Simulation summary

Crystal, Symmetry, System, Theory, Remark, Result
Co(iPr-dad)2 adsorbed on Co/Si-terminated CoSi(100) precovered with 5.1 Cl per nm², -, "1.56 nm² cell, iPr-dad: 1,4-diisopropyl-1,4-diazabutadiene", r²SCAN+rVV10//rev-vdW-DF2, the same calculation in rev-vdW-DF2 missed its lab check on clean surfaces; the energy of spin polarization is rev-vdW-DF2's; the slab's lower magnetic state isn't used; it binds differently on the clean surface, change in adsorption energy from the clean surface (positive if weaker) 0.42 eV
α-GaN, -, "Fe incorporated on the Ga sublattice adjacent to a Be interstitial defect (Fe_Ga–Be_i), ground-state structure at each charge state q", HSE, not checked against measurements, "change in formation energy at a hydrostatic volume change of -1.5% (charge +2, Fermi level at the valence band top) 145 meV; change in formation energy at a hydrostatic volume change of +1.5% (charge +2, Fermi level at the valence band top) -143 meV; change in formation energy at -2% biaxial strain in the (001) plane (charge +2, Fermi level at the valence band top) 320 meV; change in formation energy at +2% biaxial strain in the (001) plane (charge +2, Fermi level at the valence band top) -52 meV; change in formation energy at -1% strain under uniaxial stress along [100] in the most favourable orientation (charge +2, Fermi level at the valence band top) 119 meV; change in formation energy at +1% strain under uniaxial stress along [100] in the most favourable orientation (charge +2, Fermi level at the valence band top) 13 meV"
amorphous indium gallium zinc oxide with an atomic ratio of In:Ga:Zn = 1:2:1, -, "Ga atom (bonded to 4 O at 1.81 to 1.88 Å), defect-free quenched configuration #7", r²SCAN with semicore states, such values missed their lab check; a learned potential made the glass, quadrupole coupling C_Q of ⁷¹Ga 9.8 MHz
BN, F-43m, "C incorporated on the N sublattice adjacent to Mg incorporated on the B sublattice (C_N–Mg_B), charge -1, spin 1/2, about C3v symmetry, nucleus: B with 1 C at 1.54 Å and 3 N at 1.57 to 1.58 Å, 1.54 Å from the atom with the most spin, mean of 3 alike", DD-PBE0 on HSE06 geometries, -, isotropic ¹¹B hyperfine coupling a -22.6 MHz; axial ¹¹B hyperfine coupling b (A∥ = a + 2b) 2.94 MHz; quadrupole coupling eQVzz/h of ¹¹B -1.42 MHz; net spin on the atom (in its Voronoi cell) 0.002 electrons